Simulation summary

Q: What does r²SCAN give for cubic Cu6ZrWS8 in F-43m?
A: The electronic dielectric constant is 6.14, the phonon contribution to the static permittivity is 0.47, the refraction index is 2.48, the birefringence is 0.000, the below-gap reflectance is 0.181 and the α_el is 50.1 Å³ per formula unit.

Q: What does HSE06 with spin–orbit coupling give for holes in La3Si3Cl2 in C2/m?
A: The absolute Seebeck coefficient S(T = 900 K) at doping level N = 1e+18 cm⁻³ is -22 μV K⁻¹, the absolute Seebeck coefficient S(T = 900 K) at doping level N = 1e+19 cm⁻³ is -22 μV K⁻¹, the absolute Seebeck coefficient S(T = 900 K) at doping level N = 1e+20 cm⁻³ is -22 μV K⁻¹ and the absolute Seebeck coefficient S(T = 900 K) at doping level N = 1e+21 cm⁻³ is -31 μV K⁻¹.